Calculated properties

Q: What does r2SCAN meta-GGA give for Pt3Ag2 (space group I4/mmm)?
A: The D(EF) is 0.97 per eV per atom.

Q: What does r2SCAN meta-GGA give for Li3BaCrN3 (space group R-3)?
A: The number of electrons in occupied 5p states per Ba atom is 5.9, the band center ε_5p − E_VBM of occupied Ba states is -13.72 eV, the number of electrons in occupied 3d states per Cr atom is 4.5, the band center ε_3d − E_VBM of occupied Cr states is -3.89 eV, the number of electrons in occupied 2p states per N atom is 4.4 and the band center ε_2p − E_VBM of occupied N states is -3.76 eV.